Computed values

r2SCAN gives AlB3P2Bi2 (No. 35) a heat of formation of 0.37 eV per atom.
When unstrained ZrS2 (hexagonal, P-3m1) is measured, the density is 3.87 g/cm³. r²SCAN+D3(BJ) gives ZrS2 (No. 166) (+2% biaxial strain in the (0001) plane) a lattice parameter along the a axis of 3.746 Å, a unit-cell parameter c of 35.00 Å, a mass density of 3.638 g cm⁻³, a mean NN distance of 2.579 Å, a distance from zirconium to the closest atom in its first coordination shell of 2.578 Å and a longest Zr–neighbour distance in the first coordination sphere of 2.579 Å.